Calculated properties

At the HSE06@PBE level, TeZn (P6₃mc, No. 186) shows a calculated band gap of 1.91 eV. Measurements on TeZn (F-43m) find a band gap of 2.28 eV (298 K).
At the WC level, Co₂Fe₃Mn (P4/mmm, No. 123) shows a near-Fermi-level density of states (DOS, window half-width ≈ 0.2 eV) of 0.837 states/eV per atom, a spin polarization ratio near the Fermi energy of 12.43 % and a maximum site-projected spin moment of 2.725 μB.